Calculated properties

| formula | space group | theory | result |
|---|---|---|---|
| Ni₁₂Mn₃As(111) surface | Im-3m | r2SCAN | surface energy 2.0 J/m² |
| PaSbO₅ | C2/c | r2SCAN | shear elastic modulus 88 GPa; tensile modulus 229 GPa |
| CsLaW2O8 | P4/nnc | HSE06 | net magnetic moment μ 0.0 μB/atom |
| CoZr₂P | P2₁/m | r²SCAN+rVV10 | theoretical density 6.83 g/cc; decomposition energy (negative if stable) 12 meV per atom; atomization energy per atom 6.10 eV atom⁻¹; total DOS at the Fermi energy 0.67 per eV per atom |
| Ru2Zn2B | Cmcm | r2SCAN | theoretical density 9.25 g/cc; decomposition energy (negative if stable) 65 meV per atom; atomization energy per atom 4.52 eV atom⁻¹; total DOS at the Fermi energy 0.63 per eV per atom |
| TiAl3-type Ga₃Ta(110) surface | - | r2SCAN | surface energy 1.3 J/m² |
| Co₃Mg₂Si | P6₃/mmc | r2SCAN | net magnetic moment μ 0.0 μB/atom |
| Hf3MoC4 | R-3m | r2SCAN | shear elastic modulus 201 GPa; tensile modulus 484 GPa |